{"compound": "monoclinic Si₄Ti₂WZr", "space_group": "Pm", "method": "PET-OMAD-S (machine-learned potential)", "ΔEf [eV per atom]": -0.71}
{"compound": "CsMgAs", "space_group": "C2/m", "method": "PBEsol", "ΔEf [eV per atom]": -0.66}
{"compound": "tetragonal AlLaLi₂O₄", "space_group": "I-42m", "method": "RPA@r2SCAN", "ΔEf [eV per atom]": -3.01}
{"compound": "orthorhombic GeO₄Rh", "space_group": "Cmmm", "method": "HSE06", "ΔEf [eV per atom]": -1.14}
{"compound": "tetragonal Ge₂Ru₂ScSr", "space_group": "P4mm", "method": "PET-OMAD-S (machine-learned potential)", "ΔEf [eV per atom]": -0.56}
{"compound": "hexagonal C₃NSc₅", "space_group": "P6₃mc", "method": "LDA", "remark": "doubtful: it includes the strain energy of another functional's geometry", "ΔEf [eV per atom]": -0.72}
{"compound": "tetragonal AlMnPb", "space_group": "I4mm", "method": "BEEF-vdW", "remark": "doubtful: it relaxed to a cell whose proportions differ from the given one's by over 8%", "ΔEf [eV per atom]": 0.25}
{"compound": "orthorhombic Lu₂O₄S₃Sc₂", "space_group": "Amm2", "method": "PBEsol", "ΔEf [eV per atom]": -2.86}